First-principles data

DFT (r2SCAN) run on SrIrAl [Pbcm] finished: ρλ along the worst axis = 58.8 ×10⁻¹⁶ Ω m²
DFT (r2SCAN) run on orthorhombic Sr₄Cu₃Zn [Pmm2] finished: bulk modulus B_0 = 27 GPa
r²SCAN+rVV10 run on triclinic C₁₅H₁₂BrFN₂O₄ [P1] finished: average QTAIM atomic volume of C = 10.1 Å^3, average QTAIM atomic volume of H = 6.0 Å^3, average QTAIM atomic volume of O = 16.3 Å^3, average QTAIM atomic volume of N = 6.4 Å^3, average QTAIM atomic volume of Br = 35.9 Å^3, average QTAIM atomic volume of F = 13.5 Å^3
DFT (r2SCAN) run on berlinite-type BPO₄ finished: occupation n_2p per B atom = 1.1, normalized first moment of the occupied B 2p projected density of states about the VBM = -6.84 eV, occupation n_3p per P atom = 1.1, normalized first moment of the occupied P 3p projected density of states about the VBM = -6.07 eV, occupation n_2p per O atom = 5.0, normalized first moment of the occupied O 2p projected density of states about the VBM = -3.28 eV